First-principles data

tetragonal AgHg₂AlTe₄ (I4̄2m), under an applied pressure of 6 GPa by PBEsol (remark: without LO-TO splitting) -> highest zone-center phonon frequency 340 cm-1
Nowotny–Juza LiZnAs, uniaxial [110] strain of -2% by WC -> theoretical smallest direct gap 0.559 eV; vs experimental value: unstrained LiZnAs (F-43m): band gap 1.51 eV
Sn5Ge2Si3 (R3m) by r²SCAN -> formation energy 0.2 eV/atom
tetragonal Fe₆InSi (P4/mmm) by PBEsol (remark: without LO-TO splitting) -> highest zone-center phonon frequency 346 cm-1
monoclinic ordered Sr₂MgSb₁.₅As₀.₅ (Cm) by PET-OMat-S (machine-learned potential) -> bulk modulus 34 GPa
trigonal As₅P₃ (P3m1) by PET-MAD-S 1.6 (machine-learned potential) (remark: doubtful: it includes the strain energy of another functional's geometry) -> formation energy 0.0 eV/atom
rhombohedral ordered Cd₀.₂₅Hg₀.₅Zn₀.₂₅Te (R3m) by HSE06 -> mean electron effective mass 0.05 m_e
trigonal Cu₂Ga₂Sn (P3̄m1) by PBEsol -> volume 17 Å³/atom
monoclinic Mg₂Bi₃As (C2) by LDA -> mean electron effective mass 0.06 m_e
cubic Ta₃Ag (Pm3̄n) by PBEsol (remark: without LO-TO splitting) -> highest zone-center phonon frequency 222 cm-1
orthorhombic PbHgSTe (Pmm2) by SOGGA (remark: without LO-TO splitting) -> highest zone-center phonon frequency 225 cm-1
CuPN2 (I-42d), +1.6% uniaxial strain along [001] by PET-OMat-S (machine-learned potential) -> volume 10 Å³/atom
InSbF6 (C2/m) by r²SCAN (remark: without LO-TO splitting) -> highest zone-center phonon frequency 553 cm-1
monoclinic Ba₂N₂Br (C2/c), uniaxial [100] strain of -2.4% by N12 -> density of states within about 0.2 eV of the Fermi level 0.479 states/eV per atom
rutile-type RuO₂, (110) plane strained biaxially by +3% by r²SCAN -> strain normal to the (110) plane -1.368 %
tetragonal NaAlSe₂ (I4̄2d) by LDA (remark: doubtful: it includes the strain energy of another functional's geometry) -> formation energy -1.0 eV/atom
orthorhombic ordered Cd₀.₆Zn₀.₄S₀.₈Te₀.₂ (Imm2) by optB88-vdW (remark: doubtful: it includes the strain energy of another functional's geometry) -> formation energy -0.7 eV/atom
cubic Ba₂Sb (Fm3̄m), lattice parameters set to Ba₂As values by LDA -> density of states within about 0.2 eV of the Fermi level 0.936 states/eV per atom, mean Fermi velocity 3.087 10⁵ m/s
trigonal TaNbCSe₂ (P3m1) by HSE06+D3(BJ) -> lowest optical phonon at the zone centre (negative if imaginary) 115.7 cm⁻¹
TiNbIn (I4mm) by mBEEF -> volume 19 Å³/atom
monoclinic GaBiIn₂S₆ (Cm) by optB88-vdW -> formation energy -0.6 eV/atom
La2Zn2AsSbO2 (P4mm), +2.4% biaxial strain in the (001) plane by r²SCAN -> theoretical smallest direct gap 0.284 eV
orthorhombic LaLuSe₂F₂ (Amm2) by DD-RSH-CAM -> theoretical band gap 4.2 eV
tetragonal La₂TiNbGe₂ (P4̄m2), lattice parameters set to Y₂TiNbGe₂ values by PBEsol -> density of states within about 0.2 eV of the Fermi level 0.801 states/eV per atom